Simulation summary

- α-cristobalite SiO₂(101) surface with 4.9 single silanol groups per nm², band of the O-H stretch of OH bonded to Hf and Si (one mode per cell) at the reacting site before the step Hf-O-H* + TiCl4 → Hf-O-TiCl3* + HCl (earlier: HfCl4 binds at O-H and loses Cl as HCl, then H2O replaces the grafted group's Cl with OH, releasing HCl (three times)), computational cell 1.6 nm² in area: r²SCAN+rVV10 average length of the stretching bonds 0.969 Å, Cartesian force constant of the bonded pair projected onto the bond axis 46.2 eV/Å²